{"compound": "monoclinic Sn4PtS3Se7", "space_group": "Cm", "method": "HISS", "remark": "doubtful: differences from other cells or methods may come from unequal k-meshes, smearings or other settings", "electron band mass [m0]": 0.59}
{"compound": "orthorhombic BaYb2NiO5 (100)", "space_group": "Immm", "system": "3.7 Å film", "method": "DFT (LDA)", "N(E) within ~0.2 eV of EF [states/eV per atom]": 2.084, "spin polarisation in the vicinity of the Fermi level [%]": -74.84, "largest atomic spin magnetic moment [μ_B]": 0.975}